First-principles data

compound; case; functional; remark; hydrogen/deuterium rate ratio of the back reaction at 125 °C; hydrogen/deuterium rate ratio of the back reaction at 400 °C
vacant O site near the interface of amorphous Al2O3 on bixbyite-phase In2O3(001); 7.2 Å into the bixbyite In2O3 from interface 2, total charge 0, reaction: the O vacancy + H2 → 2 H on its cations; r2SCAN + harmonic transition-state theory; "one path at one site in one model; an end point may not be fully relaxed; only H's modes are counted; no tunnelling; not checked against measurements"; 2.3; 1.7